NiSi₂ (Fm3̄m), interstitial N, 1 bar N₂ atmosphere, in the absence of compound formation
functional: r²SCAN+rVV10 on rescaled r²SCAN geometries
remark: not checked against measurements
log10 of the solubility in N atoms per host atom (100 °C): -23.5
log10 of the solubility in N atoms per host atom (400 °C): -14.6
log10 of the solubility in N atoms per host atom (800 °C): -10.4

Ta₂AlC (P6₃/mmc), interstitial N, NH₃ and H₂ partial pressures of 1 bar each, compound formation neglected
functional: r²SCAN
remark: not checked against measurements; beyond the dilute limit, so only a formal value
log10 of the solubility in N atoms per host atom (100 °C): 13.1
log10 of the solubility in N atoms per host atom (400 °C): 7.5
log10 of the solubility in N atoms per host atom (800 °C): 5.1